Computed values

Formula; Case; Functional; Remark; Result
hydroxylated m-HfO2(-111) surface (OH coverage: 2.3 nm⁻² terminal, 2.3 nm⁻² bridging); band of the umbrella of CH3 bonded to C (2 modes per cell) at the reacting site after the step O-H* + AlEt3 → O-AlEt2* + C2H6, 1.3 nm² supercell; rev-vdW-DF2; "such values missed their lab check in r2SCAN+rVV10; the product may have lower forms"; intensity-weighted band centre (harmonic) 1343 1/cm
α-cristobalite SiO2(101) with a single-silanol density of 4.9 nm⁻²; "band of the bend of OH bonded to Si (mixed with the Si-O stretch of OH bonded to Si; motion of the slab's own bonds; the 2nd highest in wavenumber of 3 such; one mode per cell) at the reacting site before the step Ge-O-H* + Hf(NMe2)4 → Ge-O-Hf(NMe2)3* + HNMe2 (earlier: GeCl4 binds at O-H and loses Cl as HCl, then H2O replaces the grafted group's Cl with OH, releasing HCl (three times)), 1.6 nm² supercell"; rev-vdW-DF2; such values missed their lab check in r2SCAN+rVV10; vibrational frequency in the harmonic approximation 988 1/cm